Relaxed structures from a DFT study of the reaction N2O* → N2* + O* on Ir(111) precovered with 1.9 (Cp) per nm²

They can include metastable forms and reference structures, such as a clean host or a free molecule. Learned potentials proposed many of the starting structures, and made any amorphous part.

A slab (C15H15Ir150), relaxed in rev-vdW-DF2 with the first 100 atoms held:
180
Lattice="13.643 0 0 -6.8215 11.8152 0 0 0 27.5" pbc="T T F"
Ir 1.364 0.788 6
Ir 4.093 0.788 6
Ir 6.821 0.788 6
Ir 9.55 0.788 6
Ir 12.279 0.788 6
Ir 0 3.151 6
Ir 2.729 3.151 6
Ir 5.457 3.151 6
Ir 8.186 3.151 6
Ir 10.914 3.151 6
Ir -1.364 5.514 6
Ir 1.364 5.514 6
Ir 4.093 5.514 6
Ir 6.822 5.514 6
Ir 9.55 5.514 6
Ir -2.729 7.877 6
Ir 0 7.877 6
Ir 2.729 7.877 6
Ir 5.457 7.877 6
Ir 8.186 7.877 6
Ir -4.093 10.24 6
Ir -1.364 10.24 6
Ir 1.364 10.24 6
Ir 4.093 10.24 6
Ir 6.822 10.24 6
Ir 0 0 8.228
Ir 2.729 0 8.228
Ir 5.457 0 8.228
Ir 8.186 0 8.228
Ir 10.914 0 8.228
Ir -1.364 2.363 8.228
Ir 1.364 2.363 8.228
Ir 4.093 2.363 8.228
Ir 6.822 2.363 8.228
Ir 9.55 2.363 8.228
Ir -2.729 4.726 8.228
Ir 0 4.726 8.228
Ir 2.729 4.726 8.228
Ir 5.457 4.726 8.228
Ir 8.186 4.726 8.228
Ir -4.093 7.089 8.228
Ir -1.364 7.089 8.228
Ir 1.364 7.089 8.228
Ir 4.093 7.089 8.228
Ir 6.821 7.089 8.228
Ir -5.457 9.452 8.228
Ir -2.729 9.452 8.228
Ir 0 9.452 8.228
Ir 2.729 9.452 8.228
Ir 5.457 9.452 8.228
Ir 0 1.575 10.456
Ir 2.729 1.575 10.456
Ir 5.457 1.575 10.456
Ir 8.186 1.575 10.456
Ir 10.914 1.575 10.456
Ir -1.364 3.938 10.456
Ir 1.364 3.938 10.456
Ir 4.093 3.938 10.456
Ir 6.822 3.938 10.456
Ir 9.55 3.938 10.456
Ir -2.729 6.301 10.456
Ir 0 6.301 10.456
Ir 2.729 6.301 10.456
Ir 5.457 6.301 10.456
Ir 8.186 6.301 10.456
Ir -4.093 8.665 10.456
Ir -1.364 8.665 10.456
Ir 1.364 8.665 10.456
Ir 4.093 8.665 10.456
Ir 6.821 8.665 10.456
Ir -5.457 11.027 10.456
Ir -2.729 11.027 10.456
Ir 0 11.027 10.456
Ir 2.729 11.027 10.456
Ir 5.457 11.027 10.456
Ir 1.364 0.788 12.684
Ir 4.093 0.788 12.684
Ir 6.821 0.788 12.684
Ir 9.55 0.788 12.684
Ir 12.279 0.788 12.684
Ir 0 3.151 12.684
Ir 2.729 3.151 12.684
Ir 5.457 3.151 12.684
Ir 8.186 3.151 12.684
Ir 10.914 3.151 12.684
Ir -1.364 5.514 12.684
Ir 1.364 5.514 12.684
Ir 4.093 5.514 12.684
Ir 6.822 5.514 12.684
Ir 9.55 5.514 12.684
Ir -2.729 7.877 12.684
Ir 0 7.877 12.684
Ir 2.729 7.877 12.684
Ir 5.457 7.877 12.684
Ir 8.186 7.877 12.684
Ir -4.093 10.24 12.684
Ir -1.364 10.24 12.684
Ir 1.364 10.24 12.684
Ir 4.093 10.24 12.684
Ir 6.822 10.24 12.684
Ir 8.19 0 14.913
Ir -1.366 2.375 14.91
Ir 1.363 2.374 14.9
Ir 4.092 2.36 14.892
Ir 6.842 2.354 14.912
Ir 9.544 2.356 14.899
Ir -2.715 4.712 14.918
Ir -0.001 4.723 14.913
Ir 2.713 4.713 14.912
Ir 5.458 4.726 14.894
Ir 8.189 4.726 14.892
Ir -4.093 7.098 14.903
Ir -1.36 7.085 14.902
Ir 1.358 7.085 14.904
Ir 4.092 7.091 14.892
Ir 6.821 7.108 14.912
Ir -2.733 9.45 14.902
Ir 5.468 9.447 14.9
Ir -5.46 9.456 14.913
Ir 0.003 9.457 14.902
Ir 2.733 9.471 14.918
Ir -6.81 11.811 14.91
Ir -4.11 11.81 14.918
Ir -1.358 11.811 14.904
Ir 4.082 11.809 14.91
Ir -0.003 1.563 17.041
Ir 10.925 1.581 17.044
Ir 5.445 11.034 17.04
Ir 2.752 1.591 17.07
Ir 5.431 1.598 17.053
Ir 4.108 3.936 17.077
Ir 6.816 3.955 17.078
Ir 9.528 3.955 17.07
Ir -2.753 6.313 17.055
Ir -0.002 6.332 17.147
Ir 2.763 6.314 17.056
Ir 5.444 6.287 17.082
Ir 8.18 6.267 17.055
Ir -4.065 8.649 17.148
Ir 1.369 8.638 17.061
Ir 4.091 8.64 17.067
Ir -1.365 8.664 17.072
Ir -2.707 11.044 17.056
Ir -0.028 11.012 17.148
Ir 8.171 1.603 17.269
Ir -1.393 3.936 17.275
Ir 1.395 3.939 17.273
Ir 6.804 8.639 17.27
Ir 2.744 11.003 17.276
Ir -5.448 11.057 17.274
C -0.004 5.742 19.194
C -4.579 8.951 19.192
C 0.486 11.306 19.194
C 7.497 0.973 19.271
C 8.901 1.282 19.313
C -0.736 3.46 19.315
C 0.754 3.469 19.315
C -1.185 4.826 19.273
C 1.186 4.84 19.273
C 7.687 8.373 19.271
C 6.717 9.434 19.313
C -4.78 10.432 19.27
C -6.188 10.728 19.312
C 1.869 10.739 19.274
C 2.829 11.809 19.314
H 6.722 1.63 19.669
H -2.142 5.162 19.676
H 2.141 5.185 19.672
H 7.508 7.374 19.671
H 2.055 9.743 19.679
H -4.01 11.092 19.675
H 9.314 2.19 19.752
H -1.303 2.64 19.757
H 1.336 2.658 19.756
H -0.01 6.633 19.834
H -3.805 8.51 19.832
H 5.724 9.336 19.754
H -0.284 10.858 19.834
H -6.613 11.629 19.756
H 3.823 11.727 19.757
